Computed values

With DD-PBE0 on HSE06 geometries, we obtain for the (Zn_{Ga} + Fe_{Ga}) complex in alpha-GaN (charge -1, spin 5/2, about Cs symmetry, nucleus: Fe with 4 N at 1.92 to 1.98 Å, part of the defect and with the most spin) (remark: transition-metal guests' couplings missed their lab check; the orbital term is left out, and may be large) an isotropic hyperfine constant a of iron-57 of -14.4 MHz and a ⁵⁷Fe dipolar hyperfine parameter A_dip (A∥ = A_iso + 2A_dip) of -0.13 MHz.